{"compound": "ferroelectric lithium niobate", "space_group": "No. 161", "system": "tantalum on the lithium site (Ta_Li)", "method": "DD-RSH-CAM", "transition level (4+/3+) above Ev [eV]": 4.66, "transition level (4+/3+) below Ec [eV]": 1.55}
{"compound": "arsenic selenide (As2Se3)", "space_group": "No. 12", "method": "r2SCAN+rVV10", "distance to the convex hull [meV atom⁻¹]": 14, "E_coh [eV atom⁻¹]": 2.97, "mass density [g/cc]": 5.31, "experiment": "As2Se3 (amorphous): density 4.56 g/cm³; As2Se3 (phase not stated): cohesive energy 2.93 eV per atom (heats of formation)"}
{"compound": "beta-gallium(III) oxide", "system": "magnesium–beryllium defect pair (Mg_Ga–Be_Ga)", "method": "HSE06", "remark": "shallow levels aren't counted", "minimum stable charge [e]": -2}
{"compound": "Cu3Ti2", "space_group": "No. 129", "system": "neutral vacant titanium site (Va_Ti), site 2c at 0.25 0.25 0.65, Ti-rich", "method": "r²SCAN", "defect formation enthalpy ΔHf [eV]": 2.4}
{"compound": "ordered Hf0.25Zr0.75O2", "space_group": "No. 121", "system": "zirconium-on-hafnium antisite (Zr_Hf)", "method": "r2SCAN with HSE06 band edges", "transition level (2+/0) above Ev [eV]": 1.16, "transition level (2+/0) below Ec [eV]": 4.67}
{"compound": "ZnCa3O4 (210) surface", "space_group": "No. 123", "system": "Ca2O2 termination above CaZnO2, from the bulk band edges", "method": "HSE06", "electron affinity χ [eV]": 0.2}
{"compound": "Al4W (001) surface", "space_group": "No. 8", "system": "2 Al termination above Al", "method": "r²SCAN", "E_vac − EF [eV]": 4.1}
{"compound": "half-Heusler PdYSb (111) surface", "system": "a half layer of Y termination above Sb, from the bulk band edges", "method": "r²SCAN", "VBM depth below vacuum [eV]": 2.1}
{"compound": "C15 Rh2Gd (111) surface", "system": "a half layer of Gd termination above Rh", "method": "r²SCAN", "E_vac − EF [eV]": 3.5}
{"compound": "gallium nitride (GaN)", "system": "gallium–scandium defect pair (Ga_i–Sc_Ga)", "method": "HSE06", "remark": "the host may rearrange around Sc_Ga–Ga_i(-1)", "net magnetic moment of the defect with charge -1 [μB]": 0}
{"compound": "Sn2CaBaO6 (100) surface", "space_group": "No. 31", "system": "O termination above O and 2 Sn and, on the other side, BaCaO2 termination above O", "method": "r²SCAN", "mean surface energy γ [J/m²]": 1.21, "energy of occupied surface states above the valence band maximum [eV]": 0.18, "onset of empty surface states below the bulk CB edge [eV]": 0.90, "mean tensile surface stress averaged over in-plane directions [N/m]": 2.2}
{"compound": "ordered zincblende Si0.5Ge0.5", "system": "interstitial zirconium diffusion, neutral, unpaired electrons: 2", "method": "RPA+ on r2SCAN's orbitals", "remark": "r2SCAN's gap at that k-point is only 0.45 eV in one structure, and the RPA is unsure at small gaps", "Em (3D) [eV]": 2.16}
{"compound": "(GaxY1−x)2Se3 (x = 0.625)", "space_group": "No. 9", "system": "configurationally random alloy", "method": "HSE06", "remark": "The cell didn't keep the structure that is given, since its atoms moved up to 2.6 Å from their sites, so its values are those of a distorted form", "theoretical E_gap with SO coupling [eV]": 1.93}
{"compound": "Ta4Na2O11 (01-12) surface", "space_group": "No. 167", "system": "Na0.5O (out of NaO) termination above TaO, from the bulk band edges", "method": "r²SCAN", "electron affinity χ [eV]": 3.3}
{"compound": "CuInxGa1−xSe2 (x = 0.625)", "space_group": "No. 122", "system": "configurationally random alloy", "method": "r²SCAN", "mean nearest-neighbor In–Se bond distance [Å]": 2.61, "mean nearest-neighbor Ga–Se bond distance [Å]": 2.45}
{"compound": "Heusler InCu2Sc (111) surface", "space_group": "No. 225", "system": "Sc termination above Cu and, on the other side, Cu termination above In", "method": "r²SCAN", "mean surface energy γ [J/m²]": 1.54, "mean tensile surface stress averaged over in-plane directions [N/m]": 1.9}
{"compound": "sodium hexafluorovanadate(III) (Na3VF6)", "space_group": "No. 14", "system": "(001) face, Na termination above F", "method": "r2SCAN+U", "surface energy σ [J/m²]": 0.5}
{"compound": "AgBSe2 (110) surface", "space_group": "No. 122", "system": "Se termination above AgB, from the bulk band edges", "method": "r²SCAN", "VBM depth below vacuum [eV]": 5.4}
{"compound": "Y2O3", "space_group": "Ia-3", "system": "Ti migration by the vacancy mechanism, bixbyite, on Y's site, paired with a vacancy of Y, charge -2", "method": "r²SCAN", "Em (3D) [eV]": 2.75}
{"compound": "Y3Si (100) surface", "space_group": "No. 62", "system": "2 Y termination above Si", "method": "r²SCAN", "outward displacement of the outermost Y atoms relative to the slab centre [Å]": -0.51}
{"compound": "AgLaOTe", "space_group": "No. 129", "system": "lanthanum-on-silver antisite (La_Ag)", "method": "r2SCAN with HSE06 band edges", "emission FWHM at 300 K for hole capture in charge state +1 [eV]": 0.35}
{"compound": "Ca4AsPO", "space_group": "No. 107", "system": "cobalt on the calcium site (Co_Ca), site 4b at 0 0.5 0.17, in the growth that favours it most", "method": "r2SCAN with HSE06 band edges", "remark": "further charges may be stable", "ΔEf(q = +2) with the Fermi energy at the VBM [eV]": 2.56, "ΔEf(q = +1) with the Fermi energy at the VBM [eV]": 2.39, "ΔEf(q = 0) with the Fermi energy at the VBM [eV]": 2.16, "ΔEf(q = -1) with the Fermi energy at the VBM [eV]": 3.14, "ΔEf(q = -2) with the Fermi energy at the VBM [eV]": 5.58, "ΔEf(q = -3) with the Fermi energy at the VBM [eV]": 8.08}
{"compound": "platinum (Pt)", "system": "dilute limit of Co doping", "method": "r²SCAN", "remark": "it replaces Pt", "enthalpy of dissolution of the solute from its elemental form [eV]": -0.64, "ΔH_soln (at solute saturation) [eV]": 0.06, "change in volume on solute incorporation [Å³ per solute atom]": -2.6, "magnetic moment of the solute atom [μB]": 2.4}
{"compound": "In2Se2S", "space_group": "No. 12", "system": "vacant sulfur site (Va_S), in the growth that favours it most", "method": "r2SCAN+rVV10 with HSE06 band edges", "remark": "further charges may be stable; The perfect crystal gains by a distortion that a defect or a carrier set off in another calculation, so it is probably unstable at 0 K, and these numbers are for the undistorted form", "formation energy with the Fermi level at midgap [eV]": 1.03}